Computed values

Formula; System; Functional; Remark; Shift of the vacuum level from the unmodified surface, relative to the potential deep in the slab [eV]
initially bare Ge(100), with buckled dimers (p(2×2)), after adsorbing 3.1 HF per nm²; 1.28 nm² cell; rev-vdW-DF2//r2SCAN+rVV10; r2SCAN+rVV10 missed its lab check on level shifts; 1.07
(101)-oriented α-cristobalite SiO2 with a starting surface fluorine density of 4.9 atoms/nm² and HF then adsorbed to 3.7 molecules/nm²; 1.63 nm² cell; RPBE//r2SCAN+rVV10; a rebuilt layer, which a real surface needn't reach; 0.17
initially bare rutile TiO2(110), after adsorbing 2.6 HBr per nm²; 1.15 nm² cell; r2SCAN+rVV10; sensitive to the slab's thickness; 0.47
hydroxylated rutile SnO2(110), with 4.7 terminal OH and 4.7 bridging OH per nm², after replacing 0.8 OH per nm² by Cl; 1.29 nm² cell; RPBE//r2SCAN+rVV10; sensitive to the slab's thickness; 0.19